Crystal & Space group & Functional & Remark & ΔE$_{f}$ [eV atom⁻¹] & lab value \\
\hline
TaNb3As2P2 & Cm & r2SCAN+rVV10 & doubtful: it includes the strain energy of another functional's geometry & -0.9 & - \\
Ca1 Ga4 Ti1 & P6/mmm & DFT-r2SCAN & doubtful: it includes the strain energy of another functional's geometry & -0.4 & - \\
NaCl-type strontium monosulfide & - & DFT-r2SCAN & - & -2.5 & formation enthalpy = -473 kJ/mol (298 K) \\
Ba2SbNbTe6 & P-3m1 & vdW-DF-cx & doubtful: it includes the strain energy of another functional's geometry & -0.8 & - \\
Al1 Ge1 Sm1 & I4$_{1}$md & DFT-PBE & - & -0.6 & - \\
Ga1 N6 Sc2 Y3 & P2/m & DFT-r2SCAN & - & -1.6 & - \\
S8 Ti2 V1 W1 & Cmm2 & r2SCAN+rVV10 & doubtful: it includes the strain energy of another functional's geometry & -1.1 & - \\
Co1 Cr1 Fe2 & I4/mmm & DFT-PBEsol & doubtful & 0.0 & - \\